Simulation summary

## Ca₃Pt₄Si₂ (C2/m, No. 12)
r²SCAN results
interband ε2 (3 eV): 10
interband ε2 (5 eV): 5.6

## NbNi8 (I4/mmm)
r²SCAN results
interband ε2 (3 eV): 17
interband ε2 (5 eV): 7.4